We ran r2SCAN+rVV10 on an O atom (in C9H10O3Ru; bonded to C) of reacted tricarbonyl(2,3-dimethylbutadiene)ruthenium (split into C8H10O2Ru (on Ru) and CO (on Ru)) on clean Ru(0001) (at a coverage of 0.99/nm²) (remark: other products may be lower) and found that its bond length d(O-C) is 1.15 Å and its height h above the top non-H atom of the adsorbate-free slab is 4.4 Å.
We ran PBEsol at r2SCAN's lattice on Ti on Si's site next to interstitial O in 4H-SiC [P63mc] (4H polytype, charge 0, Cs symmetry) (remark: the structure may be metastable in r2SCAN) and found that its length of the defect's O-C bond is 1.398 Å.
When an O atom (in a molecule with no bond to the surface; bonded to C and Si; one of 4 alike) of intact adsorbed Si(OEt)4 on SiO₂ (amorphous, Si-CH₃ coverage 4.1 nm⁻²) (at a coverage of 0.69/nm²) is calculated with r2SCAN+rVV10 (remark: one small patch, and a learned potential made the glass), the bond length d(O-C) is 1.43 Å, the bond length d(O-Si) is 1.62 Å and the height h above the top non-H atom of the adsorbate-free slab is -0.2 Å.
When an O atom (bonded to C, and to Si of the surface) of intact adsorbed CO2 on pristine p(2×2)-reconstructed Si(100) with buckled dimers (at a coverage of 0.85/nm²) is calculated with r2SCAN+rVV10, the bond length d(O-C) is 1.38 Å, the length of the O-Si bond to the substrate is 1.73 Å and the height h above the top non-H atom of the adsorbate-free slab is 1.3 Å.
When an O atom (bonded to C, and to Hf of the surface; one of 2 alike) of intact adsorbed CO2 on clean (1̄11) face of HfO₂ in the monoclinic phase (at a coverage of 0.76/nm²) is calculated with r2SCAN+rVV10, the bond length d(O-C) is 1.26 Å, the length of the O-Hf bond to the substrate is 2.27 Å and the height h above the top non-H atom of the adsorbate-free slab is 1.1 Å.
We ran r2SCAN+rVV10 on an O atom (bonded to C, and to 2 W of the surface) of intact adsorbed EtCOOH on clean W(110) (at a coverage of 0.88/nm²) and found that its bond length d(O-C) is 1.45 Å, its shortest O–W bond length to the surface is 2.11 Å, its maximum bond length r_max(O–W_surf) is 2.17 Å and its height h above the top non-H atom of the adsorbate-free slab is 1.6 Å.
We ran r2SCAN+rVV10 on an O atom (bonded to C, and to 2 Mo of the surface) of intact adsorbed butanal on clean Mo(110) (at a coverage of 0.89/nm²) and found that its bond length d(O-C) is 1.42 Å, its shortest O–Mo bond length to the surface is 2.08 Å, its maximum bond length r_max(O–Mo_surf) is 2.25 Å and its height h above the top non-H atom of the adsorbate-free slab is 1.7 Å.
We ran r2SCAN+rVV10 on an O atom (bonded to C; one of 3 alike) of intact adsorbed W(CO)6 on bare α-Al2O3(0001) (coverage 0.73 per nm²) and found that its bond length d(O-C) is 1.14 Å and its height h above the top non-H atom of the adsorbate-free slab is 5.9 Å.